180° polarization domain wall on (11-20) in wurtzite-structure Al0.500Mg0.250Hf0.250N, armchair inversion domain boundary, single random configuration of 240 sites
functional: r²SCAN+rVV10
lattice parameter a of a single domain: 3.318 angstrom
c-axis length of the single-domain crystal: 4.981 angstrom

H/Si(100)-(2×1) at one H per dimer atom, reaction Si-H* + MoCp2H2 → Si-MoH2(C5H5)* + CpH (MoCp2H2 = bis(cyclopentadienyl)dihydridomolybdenum), lateral cell area 1.18 nm², under 10 Pa of gas
functional: transition-state theory on r²SCAN+rVV10
remark: this method missed its lab check on sticking probabilities; a higher saddle may lie on the way; a lower path may exist; with estimated vibrations
Arrhenius activation energy of the reaction from the adsorbed state at 250 °C: 1.47 eV
log10(A / s⁻¹) for the reaction from the adsorbed state at 250 °C: 12.8
log10 of the forward rate constant from the adsorbed state (s⁻¹) at 250 °C: -1.4
log10(k_rev/s⁻¹) at 250 °C: 9.5
log10 of the reactive sticking probability at 250 °C: -14.7

amorphous In-Ga-Zn oxide (In:Ga:Zn = 1:1:2), O atom (bonded to 2 In and 2 Zn; 3.03 Å from the defect) at an O vacancy holding one H (charge -1; as H on metal; the missing O was bonded to 1 In, 1 Ga and 2 Zn; nearest metals Zn at 2.1 Å, In at 2.3 Å, Zn at 2.3 Å, Ga at 2.5 Å and Ga at 3.4 Å)
functional: r2SCAN
remark: not checked against measurements; a learned potential made the glass; metals trap two of the electrons, and in HSE06 such forms are almost never as stable as charge +1; includes a lasting rearrangement of the glass; without the cell's charged background, about 0.2 eV higher per unit of positive charge; with the core hole its sign may differ
O 1s binding energy shift without final-state effects, relative to the O average in the defect-free film: 0.61 eV
initial-state chemical shift of the O 1s XPS binding energy from the same atom's defect-free value: 0.11 eV

the gas-phase dissociative electron attachment e⁻ + BH2(iPr) → BH(iPr) + H⁻
functional: ωB97M-V//ωB97X-D3(BJ)
remark: not checked against measurements
0 K thermochemical limit for the reaction: 3.72 eV

isolated neutral Ag–Tl atom pair, lowest state found, referenced to the free atoms
functional: scalar-relativistic CCSD(T)
remark: not checked against measurements; lacks spin-orbit coupling, which matters here
pair interaction energy at an interatomic distance of 1.2 Å: 137.8 eV
pair interaction energy at an interatomic distance of 1.3 Å: 90.79 eV
pair interaction energy at an interatomic distance of 1.4 Å: 59.34 eV
pair interaction energy at an interatomic distance of 1.5 Å: 38.33 eV
pair interaction energy at an interatomic distance of 1.6 Å: 24.43 eV
pair interaction energy at an interatomic distance of 1.8 Å: 9.098 eV

InGaZnO4 in a low-density amorphous state at 5.53 g/cm³, In atom (bonded to 5 O; 3.62 Å from the defect) at interstitial H (charge +1; as a hydroxyl; nearest metals Zn at 2.4 Å, Zn at 2.4 Å, Zn at 2.4 Å, Ga at 2.4 Å and In at 2.7 Å)
functional: r2SCAN
remark: not checked against measurements; a learned potential made the glass; without the cell's charged background, about 0.2 eV higher per unit of positive charge; with the core hole its sign may differ
In 1s binding energy shift without final-state effects, relative to the In average in the defect-free film: 0.32 eV
initial-state chemical shift of the In 1s XPS binding energy from the same atom's defect-free value: 0.12 eV

Mo(110) with one threefold-site O atom per two top-layer Mo atoms (2×1 periodicity), surface O atom (bonded to 3 Mo, and to Mo of the adsorbate; 0.1 Å above the adsorbate-free surface's top heavy atom) beside reacted Mo(CO)6 (split into C5MoO5 (on Mo and O) and CO (on Mo)), at a coverage of 0.89/nm²
functional: RPBE ΔSCF on r²SCAN+rVV10 geometries
remark: its lab check passed, but had no case like this; other products may be lower
Fermi-referenced O 1s XPS binding energy calibrated to a single measured peak: 530.84 eV

a-In–Ga–Zn–O with cation ratio In:Ga:Zn = 2:1:2, O atom (bonded to 3 In; to 4 In without the defect; 2.85 Å from the defect) at an O vacancy (charge +2; the missing O was bonded to 2 In and 2 Zn; nearest metals Zn at 1.8 Å, In at 2.3 Å, Zn at 2.9 Å, In at 2.9 Å and Zn at 3.2 Å)
functional: LAK on r²SCAN geometries
remark: such values missed their lab check; a learned potential made the glass; the sign means little, as η is near 1
NQCC C_Q for ¹⁷O: -4.46 MHz

rutile SnO2 [P42/mnm], Ga on Sn's site next to interstitial H, charge 0, atom: O with 1 Ga at 2.02 Å and 2 Sn at 2.05 to 2.06 Å, 2.0 Å from the defect
functional: r²SCAN ΔSCF
remark: such values missed their lab check
O 1s binding energy shift with respect to the pristine bulk: -0.39 eV
O 1s initial-state CLS vs. defect-free bulk: -0.35 eV
final-state relaxation contribution to the O 1s BE shift from the perfect-lattice value: -0.04 eV

one Ni atom on free-standing graphene with a 555-777 divacancy, at the saddle point for penetration through the sheet
functional: r²SCAN+rVV10
remark: the spin state depends on the k-mesh
local magnetic moment on the Ni atom from Hirshfeld partitioning: 0.22 μB
total spin moment M_tot: 1 μB

adsorbed NO on bare Ir(111), molecularly adsorbed at 0.98 per nm²
functional: r²SCAN+rVV10
d_min(N_ads-Ir_surf): 2.05 angstrom
largest N-O bond length change, adsorbed minus free molecule: 0.059 angstrom

2H-MoS2 (P63/mmc) with Ta on 12.5% of the Mo sites (2.3×10²¹ cm⁻³), bulk layered crystal, periodic array of neutral dopants, at the undoped r2SCAN+rVV10 lattice, no spin-orbit coupling
functional: LAK on r²SCAN+rVV10 geometries
remark: not checked against measurements
energy of the conduction valley at K relative to the band edge (undoped host): 0.039 eV

O-vacancy defect near the interface of an amorphous Al2O3 film on amorphous In3GaZn2O8, 0.4 Å into the amorphous In3GaZn2O8 from interface 1, total charge 0, reaction: the O vacancy + H2 → 2 H on its cations
functional: HISS
remark: one path at one site in one model; not checked against measurements
EIS relative to neutral site + H2(g): 0.34 eV
transition-state energy relative to the isolated neutral site and gas-phase H2: 1.30 eV
energy change from the isolated neutral site and gaseous H2 to the final state: -0.36 eV

non-crystalline AlN, one Kr atom, diffusion bottleneck in one simulation cell, ring of 6 Al + 6 N, center 1.61 Å from the nearest unperturbed host atom, closest contact d(Kr–Al) = 2.47 Å
functional: transition-state theory on r²SCAN+rVV10
remark: not checked against measurements; a learned potential made the glass; bonds of the glass change; a lower path may be missing; uncertain by an order of magnitude or more; a real film may be far more permeable
log10(P in mol/m/s/Pa) for the given cell, dilute-gas regime, 25 °C: -170.4
log10(P in mol/m/s/Pa) for the given cell, dilute-gas regime, 200 °C: -112.8
log10(P in mol/m/s/Pa) for the given cell, dilute-gas regime, 400 °C: -83.6

SiO2 on Si(001), Si dangling bond (backed by three Si, a model of the Pb1 centre) near the interface, 0.6 Å into the Si from interface 2, total charge 0, reaction: Si-H + H2O → Si-OH + H2
functional: HSE06
remark: one path at one site in one model; the products have a lower arrangement; not checked against measurements
backward barrier: 1.54 eV
reaction energy ΔEr (EFS − EIS): -0.05 eV

HfO2 on the In-terminated InP(001) surface, Hf atom (bonded to 7 O at 2.07 to 2.34 Å; 3.8 Å into the amorphous HfO2 from the interface) in a stack
functional: HSE06
remark: one small model of the interface
IAO atomic charge of hafnium in the electronic ground state: 1.56 e

clean TiN(100), reaction MoCl5 → MoCl4* + Cl*, surface cell area 1.16 nm²
functional: optB88-vdW//r²SCAN+rVV10
remark: r2SCAN+rVV10 missed its lab check on barriers
surface reaction barrier starting from the adsorbed state: 0.83 eV
transition-state energy relative to the separated reactants: -5.07 eV

the reaction 1/2 [Cu(iPr-amd)]2(g) + 3 AlH3(N(CH3)3)(g) → CuAl2(s) + AlH2(iPr-amd)(g) + 3 N(CH3)3(g) + 7/2 H2(g), iPr-amd: N,N'-diisopropylacetamidinate
functional: ωB97M-V with measured sublimation enthalpies and rev-vdW-DF2's formation energy of the solid
remark: this method missed its lab check
ΔH_rxn(298 K): -1.24 eV

freestanding (210)-oriented antipolar Pbca ZrO2 thin film with a thickness of 7 cation layers, Miller indices referred to a 10.1 × 5.3 × 5.1 Å cell, clean surface
functional: r²SCAN+rVV10
remark: not checked against measurements
⟨q_Bader⟩ of cations in cation layer 7 (numbered from the higher-E_vac side): 2.59 e

MgAl2O4 spinel [Fd-3m], Mo on Al's site
functional: r2SCAN
dNN(Mo–O) at q = +1: 2.02 angstrom
magnitude of the Mo displacement from its lattice site for defect charge +1: 0.00 angstrom
dNN(Mo–O) at q = 0: 2.10 angstrom
magnitude of the Mo displacement from its lattice site for defect charge 0: 0.00 angstrom
dNN(Mo–O) at q = -1: 2.13 angstrom
magnitude of the Mo displacement from its lattice site for defect charge -1: 0.00 angstrom

Cu2O(100) with 5.6 bridging OH per 100 Å² (model for the native oxide on copper), reaction O-H* + CoCp(CO)2 → O-Co(CO)2* + CpH (CoCp(CO)2 = dicarbonyl(cyclopentadienyl)cobalt), surface cell area 1.43 nm²
functional: HSE06-D3(BJ)//r²SCAN+rVV10
remark: r2SCAN+rVV10 missed its lab check on barriers; its electronic state is in doubt
surface reaction barrier starting from the adsorbed state: 1.85 eV
transition-state energy relative to the separated reactants: 1.00 eV

Si28B6P4O75 glass (a borophosphosilicate with Si, B and P in the atomic proportions 14:3:2), reaction Si-O + H2 → Si-H + H-O of one molecule with one Si-O bond, representative scissile bond of 1.62 Å, attacked Si center 4-fold coordinated by O, departing O 2-fold by Si with a bond angle of 143°
functional: transition-state theory on r²SCAN+rVV10
remark: not checked against measurements; the glass is a bond-switching model; a higher saddle may lie on the way; no tunnelling or back reaction
pre-exponential factor including the ZPE term at 25 °C (log10 of the value in s⁻¹): 11.4
log₁₀ of the elementary-step rate constant in s⁻¹ once the molecule has reached the bond, at 400 °C: -8.8
log10 per-bond rate (s⁻¹, equilibrated with 1 bar of gas, 400 °C): -14.4
pre-exponential factor including the ZPE term at 400 °C (log10 of the value in s⁻¹): 11.4
log₁₀ of the elementary-step rate constant in s⁻¹ once the molecule has reached the bond, at 900 °C: -0.3
log10 per-bond rate (s⁻¹, equilibrated with 1 bar of gas, 900 °C): -5.5

wz-GaN:Sr,Zr with 12.5% Sr and 12.5% Zr as percentages of all cation sites, stress-free, Ga36Sr6Zr6N48 SQS supercell, one configuration
functional: r²SCAN+rVV10
remark: not checked against measurements
piezoelectrically stiffened longitudinal sound velocity along the c axis: 6.74 km/s

amorphous In-Ga-Zn oxide (In:Ga:Zn = 1:3:2), Ga atom (bonded to 4 O; 2.86 Å from the defect) at interstitial H (charge -1; as H on metal; nearest metals In at 1.7 Å, Zn at 1.9 Å, Ga at 2.3 Å, Ga at 2.9 Å and In at 3.3 Å)
functional: r2SCAN
remark: not checked against measurements; a learned potential made the glass; usually not the lowest form at this charge; without the cell's charged background, about 0.2 eV higher per unit of positive charge; with the core hole its sign may differ
Ga 1s binding energy shift without final-state effects, relative to the Ga average in the defect-free film: 0.07 eV
initial-state chemical shift of the Ga 1s XPS binding energy from the same atom's defect-free value: -0.09 eV